HSE06 predicts that a hexagonal KPbP(11-20) slab in P6_3mc (film 4.1 angstroms in thickness) has an average nearest-neighbor distance of 2.745 Å, a film thickness (nucleus to nucleus) of 2.823 Å and a shortest nearest-neighbor distance of 2.553 Å.
PBEsol gives a neutral Al vacancy (next to 8 Al, 2 Nb and 2 Ta) in TaNbMoAl9 in Cm (36-atom cell) an average DOS within approximately ±0.4 eV of the Fermi level of 0.273 states/eV per atom, a net spin magnetic moment per cell of 0.000 Bohr magnetons and a largest local magnetic moment (spin contribution) of 0.000 Bohr magnetons.
r2SCAN gives the point defect Se_Te in a sheet of ZrTeHI (1 of 9 replaced) (remark: doubtful) an ionisation energy of 4.6 eV.
PBEsol predicts that monoclinic MnAu8Cu2 in C2/m has a net spin moment of 0.4 μB/atom.
r2SCAN predicts that a (10-10)-oriented slab of NaSrBi (thickness t ≈ 7 Å (ordered-cell indices), Ba substitution at the outermost Sr sites) has a conduction band minimum below the vacuum level of 2.2 eV.
HSE06 gives a rhombohedral Zr3N2(11-20) slab in R3m (film 9.6 angstroms in thickness) (remark: doubtful: it includes the strain energy of another functional's geometry) a surface energy per unit area of 2.2 J/m^2.
r2SCAN+SOC gives a tetragonal Sc2Au3Ag(110) slab in P4mm (film 12.4 angstroms in thickness) (remark: doubtful: it includes the strain energy of another functional's geometry) a surface energy per unit area of 1.2 J/m^2.
TASK gives Pu2Ni2Sn in P4/mbm (remark: not the ground state) an average DOS within approximately ±0.4 eV of the Fermi level of 1.794 states/eV per atom, a spin polarization near the Fermi level of 79.62 % and a largest local magnetic moment (spin contribution) of 5.479 Bohr magnetons.
vdW-DF-cx gives the (100) surface of Ca2Pd2Cu in Fdd2 (4.8 Å film) a work function of 2.9 eV.
mBEEF predicts that the point defect Na_Hf in cotunnite HfO2 in Pnma (1 of 8 replaced) has a net spin magnetic moment per cell of 3 Bohr magnetons and a largest local magnetic moment (spin contribution) of 0.636 Bohr magnetons.
r2SCAN gives a hexagonal Hf3Au2CuAl3(10-10) slab in P-62m (film 17.5 angstroms in thickness) an average DOS within approximately ±0.2 eV of the Fermi level of 0.474 states/eV per atom.
r2SCAN gives MgCd7Si4 in P-43m an average DOS within approximately ±0.4 eV of the Fermi level of 0.174 states/eV per atom and a mixing energy relative to Mg2Si and Cd2Si in the Fm-3m structure of -6.193 meV atom⁻¹.